compound & symmetry & system & method & remark & result \\
\hline
Sn$_2$ZrSSe$_5$ & P3m1 & at the lattice parameters of TiSn$_2$SSe$_5$ & HSEsol & - & calculated direct band gap 1.474 eV \\
barium lutetium oxide (Ba$_3$Lu$_4$O$_9$) & R32 & +3.6% shear, axes [11$\bar{2}$0] and [1$\bar{1}$00] & PBEsol & without LO-TO splitting & highest optical phonon frequency at Γ 678 cm-1 \\
ZrHf$_3$CN$_3$ & I4mm & - & r2SCAN & - & density of states N(E) averaged over approximately E$_F$ ± 0.2 eV 0.251 states/eV per atom \\
magnesium iridium copper germanide (Mg$_4$IrCuGe$_2$) & P$\bar{6}$m2 & - & HSE06 & - & density of states N(E) averaged over approximately E$_F$ ± 0.2 eV 0.202 states/eV per atom \\